titanium tantalum tungsten nitride (TiTaWN3) in P3m1, neutral W antisite on the Ti site, 24-atom supercell / r²SCAN / electronic DOS in a window of about ±0.4 eV centered on the Fermi energy 0.195 states/eV per atom
In3P2As in I-4m2, (100) surface, film thickness 8.4 Å / HSE06@PBE / computed minimum vertical band gap 1.723 eV
zirconium ruthenium nickel silicide (ZrRuNiSi2) in I-4m2 / SevenNet-0 (machine-learned potential) / G_VRH 42.18 GPa / VRH Young's modulus 116.9 GPa / elastic modulus C11 200.0 GPa / elastic modulus C12 136.3 GPa / elastic modulus C13 157.7 GPa / elastic modulus C33 274.3 GPa
tin oxide (SnO) in Pmn21, ε_biaxial = -0.5%, strain plane (010) / PBE+D3(BJ) / unit cell dimension a 3.334 Å / cell length b 5.734 Å / unit-cell parameter c 3.848 Å
CuAu-ordered AlGaN2, Mg incorporated on the Al sublattice, sublattice concentration 1/8 / LDA (remark: doubtful) / total magnetic moment per cell 0.343 Bohr magnetons / max. atomic spin moment m_s 0.041 Bohr magnetons
indium aluminum gallium nitride (In3Al2GaN6) in Cm / GGA-PBEsol / electron effective mass m* 0.14 m0
lutetium tantalum niobium oxide (Lu2TaNbO8) in P2, neutral Nb antisite on the Lu site (site 2 of 2), 24-atom supercell / GGA-PBE / computed largest energy gap near the Fermi level 2.806 eV / computed HOMO-LUMO energy gap ΔE_HL 0.000 eV
BiSbSeTe2 in Pm, sheet, 1 layer / LDA (remark: doubtful: it includes the strain energy of another functional's geometry) / formation energy -0.1 eV atom⁻¹
SnGeBr2I2 in P2/m, Ga substituting for Sn, 1 in 4 / vdW-DF-C09 (remark: doubtful: it includes the strain energy of another functional's geometry) / ΔE_sub 0.7 eV
tungsten molybdenum telluride (WMoTe4) in Pmmn, sheet, thickness 1 layer / rev-vdW-DF2 / mean nearest-neighbour (NN) spacing 2.730 Å / geometric thickness (center to center of the outermost atoms) 3.635 Å / unit cell dimension a 3.532 Å / cell length b 6.118 Å
scandium indium nitride (Sc4InN5) in I4/mmm / PET-OMat-S (machine-learned potential) / G_VRH 129.3 GPa / VRH Young's modulus 314.4 GPa / elastic modulus C11 382.6 GPa / elastic modulus C12 69.32 GPa / elastic modulus C13 110.8 GPa / elastic modulus C33 313.4 GPa
CuPt-ordered Ga2PAs in R3m, (11-20) surface, film thickness 6.0 Å / PBEsol+D3 / IP 5.2 eV
Ni7IrGe2Si6 in Pm, neutral Si antisite on the Ge site (next to 1 Ir, 5 Ni and 2 Si), 32-site supercell, all Δμ = 0 relative to the elemental phases / r²SCAN (remark: doubtful: it includes the strain energy of another functional's geometry) / defect formation enthalpy ΔH_f -0.5 eV
ZnCd3Te2S2 in Cmm2 / PET-MAD-S 1.6+D3(BJ) (machine-learned potential) / K_0 52 GPa
NaCl-type SnSe, Cd incorporated on the Sn sublattice, sublattice concentration 1/16 / GGA-PBEsol / unit cell dimension a 5.931 Å / average distance from the dopant site to its 6 nearest neighbors 2.890 Å / atomic volume change ΔΩ/Ω_0 -0.773 %
monoclinic Ga2Se3, (010) surface, film thickness 5.8 Å / LDA / EA 4.3 eV
Ga6AsP3Sb2 in P1 / GGA-PBE (remark: doubtful: it includes the strain energy of another functional's geometry) / alloy formation enthalpy from the Imm2 parent compounds Ga3As2Sb and Ga3P2Sb 1.666 meV atom⁻¹
In2Al3P4As in Imm2, (100) surface, 4.0 Å film / GGA-PBEsol / IP 5.7 eV
CaPd2As2 in I4/mmm, (100) surface, 6.5 Å film / revPBE (remark: doubtful) / electronic DOS in a window of about ±0.2 eV centered on the Fermi energy 0.405 states/eV per atom
gallium phosphide (GaP), (110) film, thickness ~10 Å, N replacing the outermost P atoms / GGA-PBEsol / workfunction 4.9 eV
tungsten oxide (WO2) in P63/mmc / rev-vdW-DF2 / unit cell dimension a 2.832 Å / unit-cell parameter c 10.04 Å
BaSr2Ca3Hg4 intermetallic in Pm / GGA-PBEsol / ρ_calc 6.178 g/cc / mean nearest-neighbour (NN) spacing 3.263 Å / unit cell dimension a 8.644 Å / cell length b 4.395 Å / unit-cell parameter c 8.740 Å / lattice angle β of the conventional cell 90.25 degrees
Mo2C in Pbcn, (010) surface, 6.1 Å film / GGA-PBE / surface formation energy 3.0 J m-2
PtSSe in P-3m1, Br substituting for S, 1 in 8 / PBE+D3(BJ) / unit cell dimension a 3.689 Å / unit-cell parameter c 9.689 Å / average distance from the dopant site to its 3 nearest neighbors 2.632 Å / atomic volume change ΔΩ/Ω_0 2.696 %